Simulation summary

r2SCAN+rVV10 run on Ca2Hf3N5 (space group R-3m) finished: ρ = 9.07 g/cc, decomposition energy (negative if stable) = -2 meV per atom, atomisation energy per atom = 6.80 eV per atom, density of states at the Fermi level = 0.13 per eV per atom
DFT (r2SCAN) run on Tl₂MgO₄ (space group P4₁22), interstitial Cu atom (remark: may include the filling of a band) finished: Eb of one added Cu atom = -0.92 eV
DFT (r2SCAN) run on YTi₃₁C₃₁H (space group P4mm) finished: ρ = 4.90 g/cc, atomisation energy per atom = 7.00 eV per atom, density of states at the Fermi level = 0.128 per eV per atom
DFT (r2SCAN) run on Ga₃BN₄ (space group Cm), (313̄) face finished: γ_surf = 1.39 J m-2